Simulation summary

[SCAN] rhombohedral GaIn3O6 [R3] (remark: doubtful: it includes the strain energy of another functional's geometry): energy of mixing from In2O3 and Ga2O3 in the R-3c structure = 21.61 meV/atom
[PET-OMat-S (machine-learned potential)] InGa3O6 [R3]: energy of mixing from In2O3 and Ga2O3 in the R-3c structure = 21.51 meV/atom
[PW91] rhombohedral GaInO3 [R3c] (remark: doubtful: it includes the strain energy of another functional's geometry): energy of mixing from In2O3 and Ga2O3 in the R-3c structure = 24.32 meV/atom